DFT results

MgCuAs (P3m1), neutral Cu vacancy (VCu) (10-fold site), 54-atom cell
functional: HSE06
remark: doubtful: the average over energy may be far from the value at the Fermi level itself, and can even change the other way
electronic DOS in a window of about ±0.4 eV centered on the Fermi energy: 0.052 states/eV per atom

HfZrTa4 (F-43m)
functional: r²SCAN
electronic DOS in a window of about ±0.4 eV centered on the Fermi energy: 1.871 states/eV per atom

Zr2Sn (I4/mcm), neutral Sn vacancy, 24-atom cell
functional: HSE06
electronic DOS in a window of about ±0.4 eV centered on the Fermi energy: 0.474 states/eV per atom

MoIr3 (P63/mmc)
functional: PBEsol
electronic DOS in a window of about ±0.4 eV centered on the Fermi energy: 0.620 states/eV per atom